Within PBE, BrCuFLi [No. 160] (remark: doubtful) is found to have a mean electronic relative permittivity of 3.733.

Within PBEsol, AlSb [F-43m] is found to have a mean electronic relative permittivity of 12.01, a long-wavelength refractive index (mean over directions) of 3.465 and a birefringence (extraordinary less ordinary index) of 0.000. In the lab, it shows an electronic permittivity of 10.24 (cubic) and a refractive index of 3.14 (high-frequency optical limit).

C2SiSn [No. 156] was studied in PBE, where its mean electronic relative permittivity equals 8.111, its long-wavelength refractive index (mean over directions) equals 2.848 and its birefringence (extraordinary less ordinary index) equals 0.148.

Within PBE+D3, stishovite (silicon dioxide) is found to have a mean electronic relative permittivity of 3.448. Measurements on SiO2 (α-quartz, P3121) find an electronic permittivity of 2.4.